Computed values

Calculations on electrons in La2Cu2O2TeSe [P4mm] with HSE06 + SOC yield a S (600 K, doping 1e+18 cm⁻³) of -572 μV/K, a S (600 K, doping 1e+19 cm⁻³) of -377 μV/K, a S (600 K, doping 1e+20 cm⁻³) of -203 μV/K and a S (600 K, doping 1e+21 cm⁻³) of -105 μV/K.

Calculations on electrons in SnGeTe2 [Pnma] with HSE06 + SOC yield a S (600 K, doping 1e+18 cm⁻³) of -359 μV/K, a S (600 K, doping 1e+19 cm⁻³) of -347 μV/K, a S (600 K, doping 1e+20 cm⁻³) of -167 μV/K and a S (600 K, doping 1e+21 cm⁻³) of -68 μV/K.

Calculations on holes in Bi2MgSe4 [R-3m] with HSE06 + SOC yield a S (600 K, doping 1e+21 cm⁻³) of 74 μV/K.

With HSE06 + SOC, we obtain for holes in AlSnSe [R-3m] a S (600 K, doping 1e+18 cm⁻³) of -18 μV/K, a S (600 K, doping 1e+19 cm⁻³) of -17 μV/K and a S (600 K, doping 1e+20 cm⁻³) of -4 μV/K.